Computed values

Task: estimate the HSE06 on r2SCAN geometries result for a Zn atom (bonded to 5 O; 3.72 Å from the defect) at an O vacancy holding one H (charge -1; as H on metal; the missing O was bonded to 2 In and 1 Ga; nearest metals In at 1.8 Å, Ga at 2.1 Å, In at 2.4 Å, In at 3.5 Å and Ga at 3.5 Å) in a-InGaZnO4 (cooling rate 270 K/ps) (remark: such values missed their lab check; a learned potential made the glass; it may ionize in a larger cell; metals trap two of the electrons, and in HSE06 such forms are almost never as stable as charge +1).
Answer: nuclear quadrupole coupling constant C_Q of ⁶⁷Zn 16.6 MHz